the gas-phase dissociative ionization e⁻ + Cu(hfac)(vtms) → Cu(vtms)⁺ (rearranged) + hfac + 2 e⁻ (hfac: hexafluoroacetylacetonato, vtms: vinyltrimethylsilane) was studied in r2SCAN-D4//ωB97X-D3(BJ) (remark: not checked against measurements), where its thermochemical reaction threshold ΔE(0 K) equals 10.88 eV.
Within r2SCAN-D4//ωB97X-D3(BJ), the gas-phase dissociative ionization e⁻ + HfF4(OH2) → HfF3(OH2)⁺ + F + 2 e⁻ (remark: not checked against measurements) is found to have a thermochemical reaction threshold ΔE(0 K) of 13.14 eV.
Within PBE0-D3(BJ)//ωB97X-D3(BJ), the polar dissociation of an isolated WF2Cl2 molecule to WFCl2⁺ and F⁻ by electron impact (remark: not checked against measurements; a ground state's spin is unsure) is found to have a thermochemical reaction threshold ΔE(0 K) of 9.98 eV.
Within CCSD(T)//ωB97X-D3(BJ), electron-impact dissociative attachment of SnCl(NH2)2 gas forming Sn(NH2)2 and Cl⁻ (remark: not checked against measurements) is found to have a thermochemical reaction threshold ΔE(0 K) of -1.52 eV.
Within CCSD(T)//ωB97X-D3(BJ), the gas-phase dissociative ionization e⁻ + BrF3 → BrF2 + F⁺ + 2 e⁻ (remark: not checked against measurements) is found to have a thermochemical reaction threshold ΔE(0 K) of 19.72 eV.
Within PBE0-D3(BJ)//ωB97X-D3(BJ), the gas-phase electron-impact dissociative ionization HfOCl + e⁻ → Cl⁺ + HfO + 2e⁻ (remark: not checked against measurements) is found to have a thermochemical reaction threshold ΔE(0 K) of 17.39 eV.
Within B2GP-PLYP-D3(BJ)//ωB97X-D3(BJ), the gas-phase ion-pair formation e⁻ + SnMe3(Me-amd) → SnMe3⁺ + Me-amd⁻ + e⁻ (Me-amd: N,N'-dimethylacetamidinato) (remark: not checked against measurements) is found to have a thermochemical reaction threshold ΔE(0 K) of 7.80 eV.
Within PBE0-D3(BJ)//ωB97X-D3(BJ), the gas-phase dissociative ionization e⁻ + MoCl3(NCMe) → MoCl3 + MeCN⁺ + 2 e⁻ (NCMe: acetonitrile) (remark: not checked against measurements) is found to have a thermochemical reaction threshold ΔE(0 K) of 12.60 eV.
the gas-phase dissociative electron attachment e⁻ + PhEt → Ph⁻ + C2H5 (parent molecule: ethylbenzene) was studied in CCSD(T)//ωB97X-D3(BJ) (remark: not checked against measurements), where its thermochemical reaction threshold ΔE(0 K) equals 3.23 eV.
Within PBE0-D3(BJ)//ωB97X-D3(BJ), the gas-phase dissociative ionization e⁻ + AsO2F → AsOF⁺ + O + 2 e⁻ (remark: not checked against measurements) is found to have a thermochemical reaction threshold ΔE(0 K) of 13.78 eV.
the gas-phase dissociative ionization e⁻ + TiMe4 → TiMe3⁺ + CH3 + 2 e⁻ was studied in B2GP-PLYP-D3(BJ)//ωB97X-D3(BJ) (remark: not checked against measurements), where its thermochemical reaction threshold ΔE(0 K) equals 9.59 eV.
Within B2GP-PLYP-D3(BJ)//ωB97X-D3(BJ), the gas-phase ion-pair formation e⁻ + CuCp(SMe2) → Cu(SMe2)⁺ + Cp⁻ + e⁻ (remark: not checked against measurements) is found to have a thermochemical reaction threshold ΔE(0 K) of 7.32 eV.
Within r2SCAN-D4//ωB97X-D3(BJ), electron-impact dissociative attachment of TiClI gas forming TiI and Cl⁻ (remark: not checked against measurements) is found to have a thermochemical reaction threshold ΔE(0 K) of 1.40 eV.
dissociative electron capture by gaseous Rh(SiH3)(CO)2 to form the Rh(SiH3)(CO)⁻ anion and neutral CO was studied in r2SCAN-D4//ωB97X-D3(BJ) (remark: not checked against measurements), where its thermochemical reaction threshold ΔE(0 K) equals 0.44 eV.
Within r2SCAN-D4//ωB97X-D3(BJ), the gas-phase dissociative ionization e⁻ + Hf(NMe2)2(OiPr) → Hf(NMe2)(OiPr) + NMe2⁺ + 2 e⁻ (remark: not checked against measurements; a ground state's spin is unsure; the ion is taken intact, though it has a lower isomer) is found to have a thermochemical reaction threshold ΔE(0 K) of 12.57 eV.
Within PBE0-D3(BJ)//ωB97X-D3(BJ), the gas-phase dissociative ionization e⁻ + CH2FCH=CH2 → CH2FCHCH⁺ (rearranged) + H + 2 e⁻ (parent molecule: 3-fluoropropene) is found to have a thermochemical reaction threshold ΔE(0 K) of 12.55 eV.
Within ωB97M-V//ωB97X-D3(BJ), the gas-phase dissociative electron attachment e⁻ + Nb(NtBu)F → Nb(NtBu)⁻ + F (remark: not checked against measurements) is found to have a thermochemical reaction threshold ΔE(0 K) of 5.13 eV.
the gas-phase dissociative ionization e⁻ + Ir(MeCp)(CO)2 → Ir(MeCp)(CO) + CO⁺ + 2 e⁻ was studied in PBE0-D3(BJ)//ωB97X-D3(BJ) (remark: not checked against measurements; a ground state's spin is unsure), where its thermochemical reaction threshold ΔE(0 K) equals 17.05 eV.
Within CCSD(T)//ωB97X-D3(BJ), the gas-phase dissociative electron attachment e⁻ + Ir(SiH3)(CO)3 → Ir(SiH3)(CO)2⁻ + CO (remark: not checked against measurements) is found to have a thermochemical reaction threshold ΔE(0 K) of -0.21 eV.
Within ωB97M-V//ωB97X-D3(BJ), the gas-phase dissociative electron attachment e⁻ + Fe(C4H6) → Fe⁻ + 1,3-C4H6 (ligand: butadiene) (remark: not checked against measurements; unsure, as CCSD(T) disagrees) is found to have a thermochemical reaction threshold ΔE(0 K) of 0.64 eV.
electron-impact dissociative attachment of GaFCl gas forming GaF and Cl⁻ was studied in PBE0-D3(BJ)//ωB97X-D3(BJ) (remark: not checked against measurements), where its thermochemical reaction threshold ΔE(0 K) equals -1.57 eV.
Within ωB97M-V//ωB97X-D3(BJ), the OH⁺ + BF2 + 2e⁻ fragmentation channel of gas-phase BF2(OH) under electron impact (remark: not checked against measurements) is found to have a thermochemical reaction threshold ΔE(0 K) of 19.46 eV.
the gas-phase ion-pair formation e⁻ + CH3CO → CMe⁺ + O⁻ + e⁻ (parent molecule: acetyl radical) was studied in ωB97M-V//ωB97X-D3(BJ) (remark: not checked against measurements), where its thermochemical reaction threshold ΔE(0 K) equals 14.66 eV.
electron-impact dissociative attachment of AsOCl3 gas forming AsCl3 and O⁻ was studied in ωB97M-V//ωB97X-D3(BJ) (remark: not checked against measurements), where its thermochemical reaction threshold ΔE(0 K) equals 1.39 eV.
the gas-phase ion-pair formation e⁻ + Pd(allyl)(NH2) → Pd(allyl)⁺ + NH2⁻ + e⁻ was studied in r2SCAN-D4//ωB97X-D3(BJ) (remark: not checked against measurements), where its thermochemical reaction threshold ΔE(0 K) equals 8.87 eV.
Within B2GP-PLYP-D3(BJ)//ωB97X-D3(BJ), the CF3⁺ + CHF2CH2 + 2e⁻ fragmentation channel of gas-phase CF3CH2CHF2 under electron impact (parent molecule: 1,1,1,3,3-pentafluoropropane) (remark: this method's mean absolute error is over its lab check's limit) is found to have a thermochemical reaction threshold ΔE(0 K) of 13.20 eV.
the gas-phase ion-pair formation e⁻ + ZnCl(OEt) → ZnCl⁻ + OEt⁺ (rearranged) + e⁻ was studied in ωB97M-V//ωB97X-D3(BJ) (remark: not checked against measurements), where its thermochemical reaction threshold ΔE(0 K) equals 7.58 eV.
Within ωB97M-V//ωB97X-D3(BJ), the gas-phase ion-pair formation e⁻ + BiCl → Bi⁺ + Cl⁻ + e⁻ (remark: not checked against measurements; an atom's spin-orbit lowering may be too small) is found to have a thermochemical reaction threshold ΔE(0 K) of 6.76 eV.
the gas-phase electron-impact dissociative ionization B(SiCl3)Cl2 + e⁻ → Cl⁺ + B(SiCl3)Cl + 2e⁻ was studied in CCSD(T)//ωB97X-D3(BJ) (remark: not checked against measurements), where its thermochemical reaction threshold ΔE(0 K) equals 17.94 eV.
the gas-phase dissociative ionization e⁻ + GaCl(NMe2) → Ga(NMe2) + Cl⁺ + 2 e⁻ was studied in B2GP-PLYP-D3(BJ)//ωB97X-D3(BJ) (remark: not checked against measurements), where its thermochemical reaction threshold ΔE(0 K) equals 15.35 eV.
Within CCSD(T)//ωB97X-D3(BJ), the gas-phase dissociative ionization e⁻ + Si(OMe)(OEt) → Si(OEt) + OCH3⁺ (rearranged) + 2 e⁻ (remark: not checked against measurements) is found to have a thermochemical reaction threshold ΔE(0 K) of 11.95 eV.
the polar dissociation of an isolated PdOCl molecule to PdO⁺ and Cl⁻ by electron impact was studied in r2SCAN-D4//ωB97X-D3(BJ) (remark: not checked against measurements), where its thermochemical reaction threshold ΔE(0 K) equals 8.69 eV.